Calculated properties

crystal  space group  case  theory  remark  result
Sr4RuMnO8  Cmmm  N_O (next to 1 Mn), 1 in 16  hybrid DFT (HSE06)  not the ground state; doubtful  spin polarization P close to the Fermi level -29.93 %
La2CuO4  Cmce  Mn_Cu, 1 in 4  DFT (r2SCAN)  -  spin polarization P close to the Fermi level 71.08 %; M_tot per cell 4 Bohr magnetons; highest spin moment of any atom 3.567 Bohr magnetons
ScHfPd6  P4/mmm  Co_Pd (next to 8 Pd and 4 Sc), 1 in 24  r2SCAN+rVV10  -  spin polarization P close to the Fermi level -15.86 %; M_tot per cell 1.941 Bohr magnetons; highest spin moment of any atom 1.981 Bohr magnetons
NaCrF6  Fm-3m  -  v2-sregTM  -  spin polarization P close to the Fermi level 100 %; highest spin moment of any atom 1.018 Bohr magnetons
tetragonal Heusler FeRh2Sn  -  (100) facet, 8.2 Å film  DFT (PBEsol)  doubtful  spin polarization P close to the Fermi level -35.98 %
YFe2BSi  I4mm  (100) facet, 5.6 Å film  hybrid DFT (HSE06)  doubtful  spin polarization P close to the Fermi level 11.90 %
VMo2S4  P-1  Ti_V, 1 in 4  DFT (r2SCAN)  -  spin polarization P close to the Fermi level -13.69 %; M_tot per cell 1.011 Bohr magnetons; highest spin moment of any atom 2.068 Bohr magnetons
Heusler Co2FeSi  -  Pb_Fe, 1 in 8  DFT (PBEsol)  doubtful  spin polarization P close to the Fermi level -61.91 %
Heusler MnCo2Si  Fm-3m  Re substituting for Co, 1 in 16  DFT (PBEsol)  doubtful: the average over energy may be far from the value at the Fermi level itself, and can even change the other way  spin polarization P close to the Fermi level 47.75 %
TaCo2Al5  I4/mmm  (100) facet, 5.8 Å film  DFT (PBEsol)  doubtful  spin polarization P close to the Fermi level -24.43 %
Sc5Co4Sn  P4/mmm  (110) facet, 6.5 Å film  DFT (r2SCAN)  doubtful  spin polarization P close to the Fermi level -24.59 %; highest spin moment of any atom 1.517 Bohr magnetons
Zr2CoNi3Si4  P-4m2  neutral Co_Zr, 40-atom cell  DFT-LDA  doubtful: the smearing may have much effect on the result  spin polarization P close to the Fermi level -5.44 %; M_tot per cell 1.162 Bohr magnetons; highest spin moment of any atom 1.055 Bohr magnetons